Computed values

The boron-chlorine pair (BC–ClC) in 4H-SiC in #186 (4H, charge state +1, S = 1/2, hexagonal and quasi-cubic C sites, approximately Cs symmetry) was studied in r2SCAN on HSE06 geometries, where its net spin on all the B atoms equals 0.00 electrons, its net spin on all the C atoms equals 0.30 electrons, its net spin on all the Cl atoms equals 0.01 electrons and its net spin on all the Si atoms equals 0.69 electrons. Within r2SCAN on HSE06 geometries, O on N's site next to interstitial H in BN in F-43m (charge +1, spin 1/2, about C3v symmetry) (remark: this charge is never the stable one) is found to have a net spin on all the B atoms of 0.35 electrons, a net spin on all the H atoms of 0.28 electrons, a net spin on all the N atoms of 0.14 electrons and a net spin on all the O atoms of 0.23 electrons.